4H-SiC, complex of an oxygen atom occupying a carbon lattice site and a titanium atom occupying a silicon lattice site, 4H, q = 0, C site (4 × Si at 1.88–1.90 Å) + Si site (4 × C at 1.88–1.89 Å) by r²SCAN (remark: such values missed their lab check; the ground state's spin is unsure) => defect-induced change in the 1s binding energy of one carbon atom 3.3 Å from the center of the defect (initial-state model, relative to the perfect crystal) -0.05 eV, average change in silicon 2p binding energy from its perfect-crystal value for 2 atoms 3.5 Å from the defect center (initial-state approximation) -0.01 eV, average change in carbon 1s binding energy from its perfect-crystal value for 2 atoms 3.7 Å from the defect center (initial-state approximation) 0.08 eV, defect-induced change in the 2p binding energy of one silicon atom 3.7 Å from the center of the defect (initial-state model, relative to the perfect crystal) 0.06 eV